substitutional N on the O site near the a-SiO₂/a-InGaZnO₄ interface, model 2, z = 1.5 Å into amorphous InGaZnO₄, with z = 0 at interface 1 by r2SCAN (remark: one site in one model; a metastable level in HSE06; the glass itself may hold the carrier; the defect moves or rebonds away from this site; an unsure charge correction; the same calculation in HSE06 missed its lab check) → transition level above valence band of amorphous InGaZnO4 (+3/+2) 1.24 eV